Relaxed structures from a DFT study of a Ga vacancy near the interface of pseudomorphic Al0.25Ga0.75N on GaN(0001)

They can include metastable forms and reference structures, such as a clean host or a free molecule. Learned potentials proposed many of the starting structures, and made any amorphous part.

A periodic cell (Al20Ga139N160, charge -1), relaxed in r2SCAN:
319
Lattice="12.7344 0 0 0 11.0283 0 0 0 25.7721" pbc="T T T"
N 6.39 7.34 0.645
N 0.022 1.829 0.715
N 3.208 1.826 0.655
N 6.384 1.825 0.708
N 9.568 1.82 0.675
N 1.614 4.584 0.706
N 4.798 4.591 0.689
N 7.977 4.576 0.725
N 11.167 4.582 0.727
N 0.032 7.343 0.67
N 3.22 7.338 0.675
N 9.58 7.345 0.725
N 1.622 10.096 0.703
N 4.805 10.088 0.674
N 7.974 10.091 0.693
N 11.166 10.098 0.719
Ga 1.62 0.911 1.332
Ga 4.789 0.901 1.323
Ga 7.978 0.904 1.335
Ga 11.159 0.912 1.343
Ga 3.208 3.661 1.326
Ga 6.38 3.663 1.344
Ga 9.572 3.654 1.346
Ga 1.621 6.427 1.327
Ga 4.805 6.427 1.329
Ga 7.976 6.425 1.333
Ga 11.177 6.427 1.345
Ga 0.027 9.175 1.339
Ga 3.213 9.174 1.327
Ga 6.386 9.169 1.33
Ga 9.569 9.184 1.348
Ga 0.025 3.666 1.353
N 1.605 0.915 3.289
N 4.782 0.91 3.282
N 7.967 0.913 3.291
N 11.15 0.916 3.297
N 0.012 3.672 3.303
N 3.196 3.669 3.284
N 6.372 3.67 3.296
N 9.559 3.668 3.299
N 1.606 6.431 3.285
N 4.788 6.43 3.285
N 7.965 6.43 3.289
N 11.156 6.431 3.298
N 0.011 9.185 3.294
N 3.197 9.183 3.283
N 6.376 9.182 3.285
N 9.558 9.189 3.299
Ga 0.01 1.833 3.934
Ga 3.194 1.834 3.932
Ga 6.372 1.831 3.931
Ga 9.556 1.832 3.94
Ga 1.605 4.593 3.931
Ga 4.782 4.593 3.933
Ga 7.965 4.592 3.933
Ga 11.151 4.592 3.937
Ga 0.013 7.348 3.937
Ga 3.196 7.349 3.931
Ga 6.376 7.348 3.937
Ga 9.559 7.349 3.933
Ga 1.605 10.104 3.929
Ga 4.784 10.103 3.931
Ga 7.964 10.105 3.936
Ga 11.151 10.105 3.935
N 3.182 1.842 5.885
N 6.362 1.841 5.886
N 9.544 1.84 5.89
N 12.731 1.84 5.886
N 1.59 4.6 5.885
N 4.772 4.601 5.885
N 7.953 4.6 5.885
N 11.137 4.598 5.888
N 3.182 7.356 5.885
N 6.363 7.356 5.887
N 9.545 7.356 5.886
N 12.732 7.354 5.888
N 1.591 10.111 5.884
N 4.772 10.111 5.885
N 7.953 10.111 5.888
N 11.137 10.111 5.888
Ga 1.587 0.922 6.527
Ga 4.771 0.921 6.531
Ga 7.952 0.921 6.533
Ga 11.137 0.923 6.53
Ga 3.18 3.682 6.53
Ga 6.362 3.682 6.533
Ga 9.543 3.681 6.532
Ga 12.729 3.68 6.528
Ga 1.589 6.438 6.532
Ga 4.772 6.438 6.534
Ga 7.953 6.438 6.534
Ga 11.136 6.438 6.531
Ga 3.181 9.193 6.535
Ga 6.362 9.193 6.536
Ga 9.543 9.193 6.536
Ga 12.73 9.194 6.528
N 1.573 0.93 8.476
N 4.759 0.926 8.481
N 7.941 0.927 8.482
N 11.124 0.93 8.479
N 3.169 3.689 8.481
N 6.349 3.691 8.485
N 9.53 3.689 8.48
N 12.715 3.687 8.479
N 1.576 6.446 8.483
N 4.761 6.446 8.484
N 7.938 6.446 8.481
N 11.121 6.446 8.479
N 3.169 9.199 8.49
N 6.35 9.198 8.485
N 9.529 9.2 8.488
N 12.715 9.202 8.476
Ga 3.165 1.849 9.119
Ga 12.713 1.849 9.125
Ga 6.35 1.851 9.125
Ga 9.531 1.852 9.126
Ga 1.572 4.606 9.123
Ga 4.757 4.613 9.137
Ga 7.942 4.614 9.138
Ga 11.12 4.609 9.127
Ga 3.17 7.358 9.138
Ga 6.351 7.363 9.142
Ga 9.527 7.36 9.139
Ga 12.711 7.364 9.123
Ga 1.569 10.121 9.123
Ga 4.764 10.118 9.138
Ga 7.935 10.12 9.141
Ga 11.123 10.122 9.127
N 3.152 1.856 11.064
N 6.339 1.859 11.07
N 9.52 1.861 11.069
N 12.701 1.854 11.074
N 1.558 4.612 11.07
N 4.743 4.626 11.088
N 7.932 4.628 11.084
N 11.108 4.616 11.071
N 3.16 7.361 11.092
N 6.339 7.37 11.089
N 9.51 7.364 11.085
N 12.697 7.371 11.067
N 1.553 10.128 11.071
N 4.757 10.124 11.092
N 7.918 10.127 11.093
N 11.112 10.13 11.074
Ga 1.558 0.939 11.716
Ga 4.747 0.946 11.715
Ga 7.931 0.945 11.726
Ga 11.104 0.939 11.728
Ga 3.149 3.696 11.714
Ga 6.344 3.7 11.718
Ga 9.516 3.701 11.737
Ga 12.694 3.697 11.713
Ga 1.548 6.451 11.717
Ga 11.102 6.452 11.737
Ga 3.148 9.21 11.702
Ga 9.52 9.203 11.723
Ga 12.695 9.205 11.726
Ga 4.763 6.461 11.769
Ga 7.919 6.458 11.784
Ga 6.34 9.19 11.771
N 6.328 3.704 13.643
N 3.128 9.22 13.638
N 9.511 9.216 13.648
N 1.575 0.96 13.67
N 4.702 0.974 13.662
N 7.952 0.98 13.677
N 11.068 0.964 13.68
N 3.129 3.663 13.664
N 9.513 3.675 13.675
N 12.685 3.701 13.655
N 1.5 6.471 13.666
N 4.782 6.487 13.742
N 7.87 6.486 13.73
N 11.121 6.471 13.675
N 6.328 9.16 13.744
N 12.683 9.175 13.679
Al 3.134 1.863 14.27
Ga 6.329 1.881 14.304
Al 9.513 1.888 14.3
Ga 12.686 1.867 14.298
Ga 1.539 4.619 14.291
Ga 4.738 4.597 14.278
Ga 11.088 4.629 14.317
Ga 3.117 7.381 14.269
Al 12.665 7.369 14.297
Ga 1.534 10.132 14.291
Ga 4.717 10.147 14.268
Ga 11.086 10.132 14.313
Ga 7.942 10.15 14.286
Ga 7.919 4.636 14.391
Ga 9.492 7.373 14.394
Al 6.36 7.359 14.486
N 3.111 1.866 16.161
N 9.535 1.881 16.192
N 7.864 4.481 16.249
N 1.502 4.601 16.248
N 4.733 4.559 16.226
N 3.048 7.426 16.21
N 12.672 7.369 16.187
N 1.554 10.121 16.244
N 4.63 10.174 16.209
N 7.972 10.17 16.232
N 6.294 1.885 16.258
N 12.695 1.914 16.253
N 11.123 4.614 16.274
N 9.591 7.501 16.254
N 11.076 10.155 16.267
N 6.193 7.455 16.421
Ga 4.588 6.406 16.735
Ga 6.3 9.372 16.735
Ga 1.54 0.945 16.844
Ga 4.698 0.975 16.839
Ga 7.937 0.997 16.837
Ga 3.113 3.68 16.84
Al 6.348 3.715 16.84
Ga 1.488 6.459 16.843
Al 3.114 9.219 16.817
Al 9.511 9.199 16.844
Ga 12.665 9.197 16.843
Ga 11.097 0.966 16.854
Al 12.669 3.713 16.852
Ga 9.455 3.755 16.863
Ga 11.017 6.488 16.864
Al 6.285 7.401 18.423
N 4.687 6.435 18.703
N 3.144 9.207 18.712
N 6.327 9.265 18.703
N 1.589 0.953 18.809
N 4.703 0.967 18.804
N 7.968 0.985 18.807
N 11.074 0.978 18.822
N 3.133 3.644 18.803
N 6.331 3.71 18.754
N 12.683 3.703 18.753
N 1.491 6.466 18.808
N 9.511 9.214 18.759
N 12.692 9.169 18.814
N 9.469 3.724 18.859
N 11.061 6.489 18.86
Al 3.151 1.849 19.404
Ga 6.337 1.866 19.395
Al 9.516 1.89 19.412
Ga 12.705 1.867 19.411
Ga 1.547 4.607 19.401
Ga 4.739 4.609 19.364
Ga 11.096 4.627 19.429
Ga 3.141 7.371 19.361
Al 12.672 7.368 19.41
Ga 1.564 10.116 19.395
Ga 4.739 10.121 19.36
Ga 7.932 10.142 19.364
Ga 11.105 10.136 19.408
Ga 7.852 4.636 19.519
Ga 9.463 7.433 19.521
N 7.51 6.696 19.622
N 6.681 7.173 21.068
N 3.201 1.814 21.298
N 9.573 1.818 21.308
N 4.836 4.532 21.333
N 0.051 7.347 21.305
N 3.258 7.368 21.326
N 4.795 10.037 21.326
N 8.045 10.085 21.336
N 6.379 1.85 21.365
N 0.019 1.87 21.377
N 1.581 4.567 21.368
N 11.199 4.567 21.397
N 1.658 10.075 21.36
N 11.143 10.088 21.377
N 7.969 4.502 21.462
N 9.644 7.39 21.464
Ga 4.881 6.388 21.821
Ga 6.458 9.124 21.822
Ga 4.793 0.885 21.948
Al 3.225 9.165 21.938
Ga 1.614 0.907 21.965
Ga 7.983 0.909 21.96
Ga 11.159 0.913 21.972
Al 6.385 3.636 21.989
Ga 9.598 3.625 22.001
Al 0.024 3.667 21.977
Ga 3.203 3.651 21.955
Ga 1.641 6.426 21.953
Ga 11.224 6.424 22
Ga 0.031 9.176 21.968
Al 9.597 9.193 21.994
Ga 8.112 6.347 22.056
N 4.885 6.443 23.826
N 6.411 9.093 23.827
N 3.216 9.171 23.834
N 1.652 0.923 23.925
N 4.766 0.907 23.91
N 8.016 0.918 23.924
N 11.136 0.926 23.936
N 3.215 3.621 23.917
N 6.389 3.648 23.878
N 0.032 3.663 23.873
N 1.605 6.441 23.915
N 0.032 9.137 23.93
N 9.586 9.184 23.884
N 9.589 3.61 23.959
N 7.983 6.422 23.977
N 11.228 6.435 23.958
Ga 0.028 1.829 24.532
Al 3.213 1.819 24.526
Ga 6.386 1.814 24.527
Al 9.576 1.812 24.55
Ga 1.621 4.58 24.523
Ga 4.81 4.587 24.501
Ga 7.986 4.552 24.549
Ga 11.181 4.575 24.549
Al 0.049 7.341 24.544
Ga 3.244 7.336 24.482
Al 6.412 7.327 24.516
Ga 9.607 7.35 24.549
Ga 1.632 10.091 24.519
Ga 4.816 10.068 24.48
Ga 7.982 10.081 24.505
Ga 11.176 10.099 24.538

A periodic cell (Al20Ga139N160, charge -1), relaxed in r2SCAN:
319
Lattice="12.7344 0 0 0 11.0283 0 0 0 25.7721" pbc="T T T"
N 0 1.84 0.714
N 3.183 1.838 0.668
N 6.367 1.84 0.712
N 9.55 1.838 0.668
N 1.59 4.594 0.714
N 4.776 4.594 0.712
N 7.957 4.595 0.707
N 11.144 4.594 0.713
N 0 7.353 0.668
N 3.183 7.355 0.713
N 6.367 7.352 0.662
N 9.55 7.354 0.707
N 1.593 10.109 0.713
N 4.773 10.108 0.712
N 7.96 10.109 0.712
N 11.141 10.109 0.713
Ga 1.596 0.922 1.336
Ga 4.77 0.922 1.335
Ga 7.963 0.922 1.334
Ga 11.137 0.922 1.335
Ga -0.001 3.677 1.347
Ga 3.183 3.671 1.335
Ga 6.368 3.677 1.344
Ga 9.549 3.671 1.332
Ga 1.586 6.437 1.335
Ga 4.781 6.437 1.332
Ga 7.954 6.436 1.33
Ga 11.146 6.437 1.332
Ga 0 9.185 1.335
Ga 3.183 9.19 1.347
Ga 6.367 9.183 1.332
Ga 9.55 9.189 1.344
N 1.592 0.921 3.293
N 4.772 0.921 3.292
N 7.959 0.921 3.291
N 11.139 0.921 3.292
N 3.182 3.675 3.292
N 6.366 3.677 3.297
N 9.549 3.675 3.29
N 12.733 3.677 3.3
N 1.588 6.435 3.292
N 4.776 6.435 3.29
N 7.955 6.435 3.289
N 11.143 6.435 3.29
N 3.182 9.191 3.3
N 6.365 9.189 3.29
N 9.549 9.191 3.297
N 12.733 9.189 3.292
Ga 3.182 1.839 3.933
Ga 6.366 1.838 3.928
Ga 9.549 1.839 3.932
Ga 12.733 1.838 3.931
Ga 1.591 4.596 3.93
Ga 4.773 4.596 3.928
Ga 7.958 4.597 3.927
Ga 11.14 4.597 3.929
Ga 3.182 7.352 3.929
Ga 6.366 7.353 3.931
Ga 9.549 7.352 3.928
Ga 12.732 7.353 3.933
Ga 1.589 10.111 3.93
Ga 4.775 10.11 3.929
Ga 7.957 10.11 3.928
Ga 11.142 10.111 3.929
N 3.18 1.839 5.886
N 6.364 1.839 5.882
N 9.549 1.84 5.885
N 12.732 1.839 5.885
N 1.589 4.597 5.884
N 4.772 4.596 5.883
N 7.957 4.597 5.882
N 11.14 4.597 5.883
N 3.181 7.353 5.884
N 6.365 7.354 5.884
N 9.548 7.353 5.882
N 12.732 7.354 5.886
N 1.589 10.111 5.885
N 4.773 10.111 5.883
N 7.956 10.111 5.882
N 11.141 10.111 5.884
Ga 1.588 0.92 6.526
Ga 4.773 0.92 6.524
Ga 7.956 0.921 6.523
Ga 11.14 0.92 6.525
Ga 3.18 3.678 6.523
Ga 6.365 3.677 6.522
Ga 9.548 3.678 6.523
Ga 12.731 3.678 6.525
Ga 1.589 6.434 6.524
Ga 4.772 6.435 6.523
Ga 7.957 6.434 6.522
Ga 11.139 6.435 6.524
Ga 3.181 9.192 6.524
Ga 6.365 9.192 6.523
Ga 9.548 9.192 6.523
Ga 12.731 9.192 6.525
N 1.587 0.92 8.478
N 4.772 0.921 8.475
N 7.955 0.922 8.473
N 11.139 0.921 8.476
N 3.178 3.677 8.474
N 6.364 3.678 8.475
N 9.547 3.679 8.474
N 12.73 3.678 8.478
N 1.587 6.434 8.475
N 4.771 6.435 8.474
N 7.956 6.435 8.472
N 11.138 6.435 8.474
N 3.179 9.193 8.477
N 6.364 9.193 8.474
N 9.548 9.193 8.476
N 12.73 9.192 8.476
Ga 3.18 1.839 9.118
Ga 6.364 1.839 9.118
Ga 9.546 1.841 9.117
Ga 12.73 1.839 9.121
Ga 1.589 4.597 9.12
Ga 4.77 4.596 9.114
Ga 7.956 4.598 9.118
Ga 11.137 4.598 9.119
Ga 3.179 7.353 9.117
Ga 6.365 7.354 9.114
Ga 9.546 7.353 9.118
Ga 12.729 7.354 9.118
Ga 1.587 10.111 9.122
Ga 4.772 10.112 9.117
Ga 7.955 10.114 9.116
Ga 11.14 10.112 9.12
N 3.179 1.839 11.066
N 6.363 1.837 11.068
N 9.546 1.842 11.065
N 12.73 1.838 11.072
N 1.589 4.598 11.071
N 4.766 4.595 11.061
N 7.956 4.6 11.066
N 11.136 4.599 11.067
N 3.176 7.352 11.066
N 6.363 7.354 11.06
N 9.546 7.353 11.066
N 12.729 7.355 11.066
N 1.585 10.111 11.073
N 4.771 10.114 11.066
N 7.955 10.117 11.063
N 11.141 10.114 11.071
Ga 1.588 0.921 11.717
Ga 4.771 0.922 11.718
Ga 7.956 0.924 11.719
Ga 11.134 0.923 11.719
Ga 3.179 3.676 11.716
Ga 6.362 3.68 11.704
Ga 9.544 3.68 11.719
Ga 12.727 3.68 11.706
Ga 1.584 6.437 11.718
Ga 4.771 6.432 11.706
Ga 7.955 6.436 11.721
Ga 11.136 6.436 11.719
Ga 3.181 9.191 11.707
Ga 6.365 9.194 11.707
Ga 9.545 9.192 11.706
Ga 12.727 9.19 11.72
N 6.356 3.681 13.637
N 12.728 3.678 13.649
N 4.793 6.443 13.649
N 3.182 9.189 13.65
N 9.543 9.198 13.64
N 1.617 0.935 13.673
N 4.739 0.938 13.671
N 7.984 0.947 13.673
N 11.105 0.942 13.673
N 3.174 3.639 13.671
N 9.547 3.649 13.665
N 1.553 6.453 13.672
N 7.921 6.456 13.669
N 11.166 6.451 13.665
N 6.367 9.167 13.651
N 12.727 9.156 13.675
Al 3.179 1.837 14.28
Ga 12.728 1.841 14.293
Ga 6.362 1.85 14.298
Al 9.543 1.852 14.286
Ga 1.585 4.597 14.293
Ga 4.773 4.596 14.29
Ga 7.947 4.615 14.328
Ga 11.132 4.601 14.296
Ga 3.186 7.348 14.296
Al 6.358 7.356 14.274
Ga 9.529 7.353 14.33
Al 12.721 7.352 14.284
Ga 1.589 10.105 14.295
Ga 4.779 10.106 14.298
Ga 7.957 10.113 14.292
Ga 11.13 10.11 14.301
N 6.193 7.446 16.096
N 3.174 1.837 16.172
N 9.558 1.834 16.178
N 0.006 1.882 16.248
N 7.908 4.386 16.2
N 1.556 4.575 16.248
N 4.791 4.568 16.245
N 11.175 4.576 16.249
N 0.014 7.351 16.177
N 3.167 7.379 16.248
N 9.721 7.5 16.203
N 1.624 10.09 16.25
N 4.736 10.099 16.249
N 7.993 10.103 16.247
N 6.343 1.852 16.251
N 11.132 10.126 16.254
Ga 7.961 0.933 16.848
Al 12.729 3.681 16.849
Al 3.188 9.181 16.845
Ga 12.729 9.181 16.849
Ga 1.595 0.92 16.851
Ga 4.757 0.915 16.855
Ga 11.142 0.938 16.857
Ga 3.178 3.668 16.852
Al 6.354 3.67 16.854
Ga 9.534 3.695 16.857
Ga 1.585 6.429 16.858
Ga 4.809 6.424 16.852
Ga 11.123 6.433 16.861
Ga 6.388 9.162 16.85
Al 9.557 9.207 16.855
N 0.001 3.676 18.744
N 6.358 3.667 18.748
N 3.185 9.186 18.74
N 9.558 9.204 18.748
N 1.624 0.937 18.811
N 4.737 0.935 18.815
N 7.992 0.94 18.811
N 11.115 0.942 18.817
N 3.181 3.636 18.812
N 9.56 3.631 18.814
N 1.562 6.448 18.815
N 4.806 6.447 18.811
N 11.19 6.449 18.817
N 0.003 9.151 18.811
N 6.369 9.157 18.81
N 7.944 6.447 18.999
Ga 0.001 1.847 19.414
Al 3.183 1.837 19.412
Ga 6.366 1.843 19.411
Al 9.552 1.839 19.41
Ga 1.586 4.59 19.414
Ga 4.784 4.591 19.412
Ga 7.957 4.599 19.379
Ga 11.145 4.594 19.413
Al 6.377 7.348 19.387
Al 0.003 7.351 19.411
Ga 3.189 7.354 19.408
Ga 9.55 7.355 19.382
Ga 1.6 10.103 19.409
Ga 4.774 10.102 19.407
Ga 7.967 10.104 19.409
Ga 11.141 10.108 19.413
N 3.183 1.838 21.304
N 9.554 1.834 21.304
N 0.007 7.353 21.304
N 6.355 7.359 21.304
N 0.003 1.877 21.375
N 6.365 1.87 21.375
N 1.56 4.575 21.375
N 4.807 4.574 21.375
N 7.927 4.557 21.379
N 11.178 4.575 21.377
N 3.183 7.389 21.372
N 9.57 7.399 21.381
N 1.627 10.09 21.372
N 4.741 10.09 21.371
N 7.994 10.091 21.374
N 11.117 10.094 21.375
Ga 7.958 6.435 21.929
Ga 1.599 0.922 21.972
Ga 4.769 0.92 21.97
Ga 7.966 0.922 21.97
Ga 11.138 0.923 21.972
Al 0 3.677 21.975
Ga 3.184 3.668 21.973
Al 6.369 3.672 21.97
Ga 9.55 3.667 21.969
Ga 1.588 6.437 21.971
Ga 4.783 6.436 21.969
Ga 11.151 6.439 21.97
Ga 0.002 9.182 21.971
Al 3.185 9.188 21.971
Ga 6.369 9.183 21.968
Al 9.556 9.191 21.971
N 1.627 0.938 23.933
N 4.74 0.938 23.932
N 7.994 0.94 23.932
N 11.109 0.94 23.933
N 3.183 3.635 23.933
N 9.553 3.635 23.933
N 0.002 3.676 23.87
N 6.365 3.674 23.868
N 1.558 6.453 23.933
N 4.809 6.452 23.931
N 7.925 6.453 23.914
N 11.181 6.452 23.933
N 0.001 9.15 23.932
N 3.184 9.19 23.867
N 6.368 9.152 23.931
N 9.552 9.194 23.869
Ga 0.001 1.842 24.53
Al 3.184 1.837 24.54
Ga 6.367 1.842 24.528
Al 9.551 1.839 24.539
Ga 1.589 4.593 24.53
Ga 4.779 4.593 24.528
Ga 7.956 4.597 24.518
Ga 11.146 4.593 24.529
Al 0.001 7.352 24.539
Ga 3.185 7.356 24.529
Al 6.372 7.35 24.529
Ga 9.548 7.354 24.518
Ga 1.596 10.106 24.53
Ga 4.773 10.106 24.528
Ga 7.963 10.108 24.527
Ga 11.14 10.107 24.529

A periodic cell (Al20Ga139N160, charge +1), relaxed in r2SCAN:
319
Lattice="12.7344 0 0 0 11.0283 0 0 0 25.7721" pbc="T T T"
N 3.18 1.842 0.674
N 6.364 1.843 0.719
N 9.549 1.842 0.672
N 12.733 1.844 0.718
N 1.588 4.598 0.72
N 4.773 4.598 0.72
N 7.955 4.6 0.712
N 11.143 4.598 0.718
N 3.18 7.358 0.722
N 6.365 7.356 0.668
N 9.548 7.358 0.712
N 12.733 7.357 0.675
N 1.591 10.113 0.72
N 4.77 10.112 0.721
N 7.958 10.113 0.718
N 11.14 10.112 0.719
Ga 1.594 0.926 1.345
Ga 4.768 0.926 1.343
Ga 7.962 0.926 1.34
Ga 11.135 0.926 1.342
Ga 3.181 3.673 1.344
Ga 6.366 3.681 1.35
Ga 9.547 3.675 1.337
Ga 1.584 6.44 1.345
Ga 4.779 6.441 1.341
Ga 7.952 6.44 1.338
Ga 11.144 6.441 1.339
Ga 6.365 9.187 1.34
Ga 12.732 9.188 1.344
Ga 12.732 3.68 1.355
Ga 3.181 9.194 1.357
Ga 9.548 9.192 1.351
N 1.592 0.921 3.299
N 4.771 0.922 3.297
N 7.96 0.922 3.295
N 11.141 0.922 3.296
N 0 3.677 3.305
N 3.181 3.675 3.298
N 6.366 3.678 3.302
N 9.55 3.676 3.294
N 1.589 6.436 3.299
N 4.775 6.437 3.296
N 7.956 6.437 3.295
N 11.144 6.437 3.295
N 0 9.19 3.299
N 3.181 9.192 3.307
N 6.365 9.19 3.296
N 9.55 9.192 3.302
Ga -0.001 1.839 3.932
Ga 3.182 1.84 3.936
Ga 6.366 1.838 3.926
Ga 9.55 1.839 3.929
Ga 1.592 4.597 3.933
Ga 4.773 4.598 3.927
Ga 7.959 4.598 3.926
Ga 11.142 4.598 3.926
Ga 0 7.354 3.935
Ga 3.182 7.353 3.932
Ga 6.366 7.354 3.932
Ga 9.55 7.353 3.928
Ga 1.59 10.111 3.934
Ga 4.775 10.111 3.93
Ga 7.957 10.111 3.926
Ga 11.143 10.111 3.929
N 0.002 1.838 5.888
N 3.183 1.838 5.891
N 6.365 1.835 5.882
N 9.553 1.835 5.883
N 1.593 4.596 5.891
N 4.772 4.596 5.884
N 7.959 4.594 5.884
N 11.146 4.596 5.883
N 0.003 7.353 5.891
N 3.182 7.352 5.89
N 6.366 7.353 5.889
N 9.552 7.352 5.886
N 1.592 10.109 5.892
N 4.774 10.108 5.888
N 7.959 10.109 5.884
N 11.145 10.108 5.886
Ga 1.592 0.918 6.522
Ga 4.774 0.918 6.516
Ga 7.959 0.92 6.511
Ga 11.145 0.918 6.516
Ga 0.001 3.675 6.519
Ga 3.183 3.676 6.52
Ga 6.363 3.674 6.507
Ga 9.555 3.674 6.506
Ga 1.593 6.433 6.523
Ga 4.773 6.432 6.515
Ga 7.96 6.433 6.512
Ga 11.145 6.432 6.514
Ga 0.001 9.19 6.521
Ga 3.183 9.189 6.522
Ga 6.367 9.192 6.514
Ga 9.551 9.192 6.512
N 1.593 0.916 8.481
N 4.773 0.914 8.475
N 7.96 0.92 8.468
N 11.148 0.914 8.473
N 0.004 3.673 8.48
N 3.184 3.674 8.48
N 6.359 3.67 8.464
N 9.562 3.67 8.46
N 1.595 6.431 8.485
N 4.773 6.432 8.475
N 7.961 6.43 8.473
N 11.149 6.431 8.473
N 0.002 9.187 8.482
N 3.184 9.186 8.486
N 6.368 9.193 8.474
N 9.553 9.193 8.474
Ga 0.001 1.834 9.109
Ga 3.185 1.836 9.107
Ga 6.365 1.833 9.097
Ga 9.555 1.834 9.095
Ga 1.595 4.592 9.111
Ga 4.774 4.595 9.103
Ga 7.962 4.576 9.07
Ga 11.145 4.593 9.1
Ga 0.003 7.35 9.109
Ga 3.186 7.348 9.114
Ga 6.365 7.354 9.088
Ga 9.559 7.353 9.086
Ga 1.592 10.107 9.111
Ga 4.776 10.109 9.107
Ga 7.96 10.114 9.098
Ga 11.146 10.109 9.106
N 9.559 1.83 11.047
N 7.964 4.556 11.014
N 9.562 7.352 11.049
N 0.001 1.83 11.071
N 3.187 1.834 11.067
N 6.362 1.828 11.053
N 1.597 4.592 11.075
N 4.772 4.601 11.069
N 11.147 4.597 11.064
N 0.005 7.348 11.076
N 3.19 7.344 11.086
N 6.369 7.354 11.052
N 1.592 10.105 11.075
N 4.779 10.105 11.072
N 7.96 10.119 11.063
N 11.147 10.105 11.071
Ga 7.967 6.386 11.595
Ga 1.595 0.916 11.702
Ga 4.778 0.917 11.704
Ga 7.962 0.936 11.69
Ga 11.14 0.916 11.702
Ga 0.002 3.669 11.689
Ga 3.187 3.669 11.701
Ga 6.369 3.667 11.674
Ga 9.555 3.664 11.685
Ga 1.594 6.426 11.705
Ga 4.788 6.432 11.695
Ga 11.145 6.429 11.685
Ga 0.001 9.188 11.704
Ga 3.186 9.189 11.694
Ga 6.377 9.195 11.68
Ga 9.547 9.194 11.673
N 7.943 6.357 13.514
N 7.99 0.976 13.648
N 9.572 3.632 13.631
N 0.004 3.669 13.645
N 6.352 3.67 13.609
N 9.529 9.188 13.646
N 1.625 0.927 13.667
N 4.748 0.921 13.669
N 11.109 0.921 13.668
N 3.188 3.637 13.671
N 1.566 6.447 13.682
N 4.852 6.467 13.713
N 11.153 6.456 13.692
N 12.732 9.148 13.675
N 3.189 9.183 13.652
N 6.393 9.155 13.671
Al 6.486 7.32 14.1
Ga 9.474 7.306 14.126
Al 3.188 1.825 14.262
Ga 12.732 1.822 14.273
Ga 6.36 1.858 14.289
Al 9.56 1.854 14.273
Ga 7.963 4.549 14.308
Ga 1.594 4.581 14.278
Ga 4.791 4.585 14.262
Ga 11.136 4.577 14.258
Ga 3.2 7.351 14.264
Al 12.729 7.352 14.255
Ga 1.592 10.103 14.283
Ga 4.785 10.099 14.278
Ga 11.133 10.097 14.278
Ga 7.959 10.181 14.273
N 7.334 7.726 15.89
N 8.583 7.768 15.95
N 0.002 1.836 16.235
N 3.177 1.807 16.161
N 6.311 1.905 16.24
N 9.591 1.868 16.163
N 7.919 4.463 16.17
N 1.559 4.563 16.246
N 4.792 4.571 16.228
N 11.19 4.55 16.223
N 3.195 7.383 16.239
N 12.725 7.354 16.163
N 4.767 10.048 16.241
N 11.07 10.042 16.24
N 1.619 10.063 16.245
N 7.969 10.314 16.237
Al 0.012 3.616 16.846
Al 6.407 3.719 16.842
Ga 9.49 3.723 16.847
Ga 1.595 0.896 16.854
Ga 4.775 0.921 16.858
Ga 11.119 0.924 16.853
Ga 7.957 1.085 16.86
Ga 3.165 3.612 16.856
Ga 1.587 6.418 16.858
Al 3.192 9.192 16.864
Ga 12.713 9.194 16.87
Ga 6.447 9.337 16.903
Al 9.432 9.371 16.89
Ga 11.431 6.238 16.973
Ga 4.513 6.25 16.991
N 6.36 3.685 18.736
N 12.729 3.68 18.731
N 3.179 9.195 18.744
N 9.536 9.208 18.731
N 1.621 0.941 18.804
N 4.736 0.939 18.808
N 11.104 0.939 18.805
N 7.986 0.971 18.816
N 3.182 3.642 18.805
N 9.55 3.648 18.803
N 1.553 6.46 18.802
N 4.795 6.461 18.824
N 11.177 6.463 18.81
N 6.367 9.171 18.81
N 12.728 9.159 18.811
N 7.915 6.475 18.91
Al 3.18 1.837 19.421
Ga 12.727 1.843 19.422
Ga 6.363 1.869 19.426
Al 9.546 1.861 19.42
Ga 1.58 4.588 19.426
Ga 4.799 4.565 19.45
Ga 11.125 4.567 19.442
Ga 7.95 4.66 19.376
Al 6.412 7.349 19.412
Al 0.003 7.376 19.443
Ga 9.479 7.352 19.396
Ga 1.592 10.117 19.428
Ga 4.763 10.117 19.433
Ga 7.959 10.141 19.443
Ga 11.127 10.114 19.427
Ga 3.164 7.387 19.456
N 3.178 1.846 21.302
N 9.552 1.845 21.305
N 0 7.359 21.31
N 6.335 7.376 21.312
N 6.358 1.883 21.377
N 12.731 1.883 21.37
N 1.555 4.582 21.371
N 4.802 4.585 21.384
N 7.922 4.569 21.375
N 11.174 4.585 21.378
N 3.171 7.397 21.385
N 9.568 7.41 21.372
N 1.619 10.097 21.374
N 4.733 10.101 21.377
N 7.987 10.102 21.38
N 11.107 10.099 21.373
Ga 7.947 6.444 21.934
Ga 1.594 0.931 21.986
Ga 4.765 0.933 21.988
Ga 7.962 0.938 21.985
Ga 11.13 0.932 21.985
Ga 3.179 3.673 21.99
Al 6.374 3.684 21.987
Ga 9.534 3.679 21.983
Al 12.729 3.682 21.986
Ga 1.577 6.439 21.996
Ga 4.78 6.449 21.995
Ga 11.138 6.449 21.988
Al 3.178 9.201 21.993
Ga 6.358 9.19 21.991
Al 9.55 9.195 21.986
Ga 12.728 9.192 21.99
N 1.623 0.944 23.935
N 4.735 0.945 23.937
N 7.99 0.948 23.936
N 11.106 0.945 23.935
N 3.178 3.641 23.937
N 9.55 3.642 23.937
N 6.361 3.682 23.876
N 12.732 3.681 23.872
N 1.553 6.457 23.94
N 4.803 6.458 23.942
N 7.92 6.462 23.914
N 11.176 6.458 23.937
N 3.179 9.196 23.877
N 6.363 9.161 23.94
N 9.547 9.2 23.874
N 12.731 9.155 23.937
Ga 6.364 1.85 24.541
Al 9.548 1.846 24.549
Ga 12.731 1.848 24.542
Ga 1.584 4.596 24.546
Ga 4.776 4.597 24.543
Ga 7.952 4.606 24.529
Ga 11.143 4.598 24.54
Ga 3.18 7.362 24.547
Al 6.369 7.357 24.541
Ga 9.541 7.36 24.53
Ga 1.591 10.113 24.544
Ga 4.768 10.114 24.545
Ga 7.96 10.115 24.541
Ga 11.134 10.113 24.543
Al 3.18 1.843 24.552
Al 12.729 7.357 24.553
